DFT results

Q: What does DFT (PBEsol) give for ordered Hf0.2Ti0.8C (space group R-3m, rhombohedral) (uniaxial strain ∥ [11-20]: -1.5%)?
A: The mean atomic volume is 10.3 Å3/atom.

Q: What does r2SCAN+D3(BJ) give for C12H10Cl2ZnN2O4 (space group P-1, triclinic)?
A: The mean atomic volume is 10.3 Å3/atom.